formula, symmetry, system, theory, result
K3RuO3, Cmcm, -, r2SCAN, ρ 3.20 g/cm³; cohesive energy per atom 3.84 eV atom⁻¹
Hg2Na10O7, C2, -, r2SCAN, ρ 4.26 g/cm³; E_hull (compound itself excluded from the hull) 90 meV per atom; cohesive energy per atom 2.85 eV atom⁻¹
Sr3Sm2Zr4F28, P21/c, -, PBE0, ρ 3.21 g/cm³; E_hull (compound itself excluded from the hull) 21 meV per atom
Fe3CoLi4O8, C2, -, r²SCAN+U, calculated direct gap Eg^dir 1.73 eV
La2BaO4, P6_3/mmc, -, r2SCAN, formation enthalpy -3.4 eV atom⁻¹
CrNbVO6, Cmmm, -, r²SCAN+U, calculated direct gap Eg^dir 0.64 eV
Mn4Li5O10, P1, -, r²SCAN+U, V/N 9 Å3/atom
W9B4P4, P-4m2, -, r2SCAN, magnetization M 0.0 Bohr magnetons per atom
CsVF3, P63/mmc, -, r²SCAN+U, magnetization M 0.0 Bohr magnetons per atom
V2MnO6, I4/mmm, -, r²SCAN+U, largest atomic magnetic moment 3.97 μB; saturation magnetic polarisation Js 0.00 T; energy change from FM to the most stable non-FM ordering -4 meV per magnetic atom
UCo2Sn, Fm-3m, -, r2SCAN, magnetization M 0.1 Bohr magnetons per atom
HgTlF3, R3c, ISPIN = 1, r²SCAN+rVV10, ρ 9.88 g/cm³; cohesive energy per atom 2.91 eV atom⁻¹